First-principles data

the reaction MoF5(g) + 5/2 H2(g) → Mo(s) + 5 HF(g); RPBE//rev-vdW-DF2 (remark: this method missed its lab check, putting depositions too far uphill); ΔE_rxn (electronic): 0.67 eV; Gibbs reaction energy at 200 °C, all gases at 1 bar each: 0.04 eV; Gibbs reaction energy at 300 °C, all gases at 1 bar each: -0.16 eV; Gibbs reaction energy at 400 °C, all gases at 1 bar each: -0.36 eV
reaction Ru(EtCp)(dmpd)(g) + 4 CH3CH2OH(g) → Ru(s) + 4 CH3CHO(g) + 7 C2H4(g), dmpd: 2,4-dimethylpentadienyl; optB88-vdW//rev-vdW-DF2 (remark: this method missed its lab check, putting depositions too far uphill); ΔE_rxn (electronic): 5.48 eV; Gibbs reaction energy at 200 °C, all gases at 1 bar each: -0.23 eV; Gibbs reaction energy at 300 °C, all gases at 1 bar each: -1.26 eV; Gibbs reaction energy at 400 °C, all gases at 1 bar each: -2.28 eV